With rVV10, we obtain for C5H6N2O5 (P-1) (-2.4% biaxial strain in the (001) plane) an electron band mass of 4.65 mₑ. With MS2, we obtain for K₃SeO₄F (No. 215) an electron band mass of 0.59 mₑ. Calculations on In2Al2PSb3 (P-4m2) with DFT-LDA (remark: doubtful: the gap is so narrow that the bands may be inverted) yield an electron band mass of 0.03 mₑ. With SG4, we obtain for Ti₂Ba₃O₇ (No. 44) ((010)-plane biaxial strain: -3%) an electron band mass of 0.58 mₑ. Calculations on OsCsF₆ (No. 166) (-0.5% [11̄00] uniaxial strain) with HSE06 hybrid DFT (remark: doubtful) yield an electron band mass of 6.00 mₑ. With SCAN, we obtain for Sr6TeS4Se (C2/m) (at 2 GPa) (remark: doubtful) an electron band mass of 0.40 mₑ. With DFT (PBEsol), we obtain for PtSrSb₂O₆ (No. 146) an electron band mass of 0.91 mₑ. Calculations on chalcopyrite GaCuS₂ (No. 122) with PBEsol+D3 yield an electron band mass of 0.12 mₑ. Experiment gives it an electron mass of 0.13 m_e (phase-shift-difference). Calculations on Cd₃Mg₂S₃Se₂ (No. 160) with SOGGA yield an electron band mass of 0.14 mₑ. Calculations on AlScN₂ (No. 29) with GLLB-SC yield an electron band mass of 0.79 mₑ. With r2SCAN meta-GGA, we obtain for BaTl2Se2O8 (R-3m) (+3.6% shear strain between [0001] and [11-20]) an electron band mass of 0.61 mₑ. With AM05, we obtain for Zn₃Mg₃Se₄Te₂ (No. 156) an electron band mass of 0.14 mₑ.